Calculated properties

When F migration by the vacancy mechanism in rutile GeO2 (P42/mnm) (path: the lowest for long-range travel along one line, on O's site, paired with a vacancy of O, charge +3) is calculated with PBEsol (remark: the pair may not be bound; not checked against measurements), the migration energy is 1.62 eV.